formula	symmetry	theory	result
Ni₂ZnSi	Fm3̄m	DFT-r2SCAN	atomic volume 11.1 Å³/atom
SrLa2Y9Zn2S10	P4/nmm	DFT-r2SCAN	bulk modulus B0 81 GPa
Ti(HPO4)2·H2O	P21/c	an optimally tuned hybrid (PBE-based)	computed optimally tuned hybrid-functional separation between the lowest direct gap and the fundamental gap 0.03 eV; short-range HFX fraction αSR (tuned) 32.5 %; second central moment of the Wannier function used in the tuning procedure 0.89 Å²
ZrTi2N3	C2/m	DFT-r2SCAN	formation energy -1.89 eV per atom